Computed values

SnP2N4 in Cmm2 | r2SCAN | occupation n_5s per Sn atom: 1.7 | occupied Sn 5s band centre relative to the VBM: -4.46 eV | occupation n_5p per Sn atom: 1.3 | occupied Sn 5p band centre relative to the VBM: -3.23 eV | occupation n_3p per P atom: 1.4 | occupied P 3p band centre relative to the VBM: -7.24 eV
low-temperature monoclinic bismuth(III) phosphate | r2SCAN | occupation n_2p per O atom: 5.0 | occupied O 2p band centre relative to the VBM: -2.82 eV
tin ditelluride (SnTe2) in Ibam | r2SCAN+rVV10 | occupation n_5s per Sn atom: 1.4 | occupied Sn 5s band centre relative to the VBM: -7.73 eV | occupation n_5p per Sn atom: 2.2 | occupation n_5s per Te atom: 1.8 | occupied Te 5s band centre relative to the VBM: -10.49 eV | occupation n_5p per Te atom: 4.3
Ca5Sn2Bi2 in Cmce | r2SCAN+rVV10 | occupation n_5s per Sn atom: 1.7 | barycentre of the filled part of the Sn 5s band referenced to the Fermi energy: -7.01 eV | occupation n_5p per Sn atom: 3.7 | barycentre of the filled part of the Sn 5p band referenced to the Fermi energy: -1.61 eV | occupation n_6s per Bi atom: 1.8 | barycentre of the filled part of the Bi 6s band referenced to the Fermi energy: -10.19 eV